crystal, space group, case, functional, result
Cu3KSe2, "C2/m, monoclinic", "Zn atom occupying a Cu lattice site (ZnCu) (9-fold site), 1 of 18 replaced", HSE06 hybrid DFT, calculated widest band gap in the vicinity of the Fermi level 0.707 eV; calculated energy gap between occupied and unoccupied states 0.000 eV
AlLa2Mg, "Fm-3m, cubic", -, HSE06 hybrid DFT, calculated bandgap energy 0.0 eV
ordered CdS0.5Se0.5(110) surface, "I-42d, tetragonal", 8.4-Å-thick slab, HSE06 hybrid DFT, calculated bandgap energy 2.4 eV
rutile PbO2, -, -, HSE06 hybrid DFT, calculated energy gap between occupied and unoccupied states 0.000 eV